Simulation summary

| crystal | symmetry | functional | bulk modulus B [GPa] |
|---|---|---|---|
| triclinic NbTaFeS$_{6}$ | P1 | r2SCAN+D3(BJ) | 52 |